Within GGA-PBEsol, a neutral O monovacancy (4-fold site) in M'-TaYO4 [No. 13] (supercell of 24 atoms) is found to have a max. displacement of host atoms of 0.108 Å.